Simulation summary

Task: estimate the PBE+D3(BJ) result for VSSe (P3m1) (+2% biaxial strain in the (0001) plane).
Answer: net spin moment 0.27 μ_B/atom